With PBEsol on HSE06 geometries, we obtain for the Sr_La–H_i complex in A-type La2O3 (charge -1, spin 1/2, about Cs symmetry, nucleus: La with 7 O at 2.35 to 2.74 Å, 4.84 Å from the atom with the most spin, mean of 2 alike) (remark: this charge is never the stable one; the isotropic part lacks core polarization) an isotropic HFCC for lanthanum-139 of 23.2 MHz and a ¹³⁹La dipolar hyperfine term A_dip (A∥ = A_iso + 2A_dip) of 4.25 MHz.